DFT results

According to PBEsol ΔSCF on r²SCAN geometries, an N atom (bonded to 4 Ti at 1.97 to 2.21 Å; 2.4 Å from the defect's centre; 0.5 Å into the electrode from the electrode's outer plane) at interstitial F (0.6 Å outside the electrode's outer plane) in a stack of TiN(001)/m-HfO2(010)/TiN(001) stack with 7.5 extra O atoms per nm² (remark: atoms' shifts narrowly missed their lab check; one small model of the interface; includes a wider rearrangement of the stack; atoms move off their sites) has a N 1s core-level shift relative to the same atom in the defect-free structure of -0.65 eV, a N 1s core-level shift in the initial-state approximation, with respect to the same atom in the absence of the defect of -0.56 eV and a final-state contribution to the N 1s core-level shift relative to the same atom without the defect of -0.09 eV.
At the r²SCAN ΔSCF on r²SCAN+rVV10 geometries level, a C atom (bonded to 2 C and N) of intact adsorbed aniline on bare (010) β-Ga2O3 (adsorbed at an areal density of 0.73/nm²) (remark: its lab check passed, but had no case like this; the surface is metastable, as it has a lower form) shows a C 1s core-level binding energy (CLBE, from the surface's pre-adsorption vacuum level, aligned to one measured peak) of 292.14 eV.
According to LAK on r²SCAN geometries, an O atom (bonded to 1 In and 2 Zn; to 1 In and 3 Zn without the defect; 1.75 Å from the defect) at interstitial H (charge +1; as a hydroxyl; nearest metals Zn at 2.3 Å, Zn at 2.5 Å, Zn at 2.5 Å, In at 2.6 Å and Zn at 2.7 Å) in amorphous ternary oxide containing indium and zinc in a mole ratio of 1 to 2 (remark: such values missed their lab check; a learned potential made the glass) has a C_Q(¹⁷O) of 4.58 MHz.
At the ωB97M-V/C-PCM//B3LYP-D4 with no outer waters level, the aqueous-phase ligand exchange [Sc(H3SiO4)(H2O)5]²⁺ + H3SiO4⁻ → [Sc(H3SiO4)2(H2O)4]⁺ + H2O (ligand, in any protonation state: silicate) (remark: the same calculation in ωB97M-V/SMD missed its lab check) shows a base-10 logarithm of the binding constant K at 25 °C of 22.0.
At the r²SCAN with HSE06 band edges level, Ag on In's site in InAl3P4 in P-43m (an ordered alloy) (remark: less sure for a partly filled d or f shell; may be too deep; the host's gap may be too narrow) shows an E(+1/0) - E_VBM of 0.31 eV and an E_CBM - E(+1/0) of 2.10 eV.
At the RPBE//r²SCAN+rVV10 level, the reaction O(surface) + 2 HF(g) → 2 F(surface) + H2O(g) on SnO2(110) (rutile, initially clean) following 1:2 O-to-F exchange of 4.7 O/nm² (A = 1.29 nm² per surface cell) (remark: not checked against measurements; sensitive to the slab's thickness) shows a ΔE_r averaged over coverage from 0 to this value of -1.17 eV and an average reaction energy from 3.1 per nm² to this coverage of -0.83 eV.
According to ωB97M-V/C-PCM//B3LYP-D4, attack of two HF on the B–O bond of B(OH)F-OSi(OH)3 (borosilicate glass cluster model) in water (microsolvated by 3 additional H2O, c(preassociated etchant) = 1 mol/L, associative path) (remark: this method missed its lab check) has a Gibbs free energy of association of the separated reactants into the reactant complex at 25 °C of 24.6 kJ mol⁻¹, a ΔG‡(TS1) vs. separated reactants (B–F formation + H transfer, 25 °C) of 49.2 kJ mol⁻¹, a Gibbs free energy change for forming the intermediate adduct from the separated reactants at 25 °C of 0.5 kJ mol⁻¹ and a free energy of the product complex with respect to the isolated reactants at 25 °C of -23.5 kJ mol⁻¹.
At the LDA level, a parallel bilayer of CdI2-type ZnBr2 midway between AbC AbC and AbC BcA stacking (sites lettered from the bottom, anions in capitals) (remark: not checked against measurements) shows a relative energy with respect to AbC AbC stacking of 11.40 meV per unit cell and a perpendicular distance between facing atomic planes of neighbouring layers of 3.266 Å.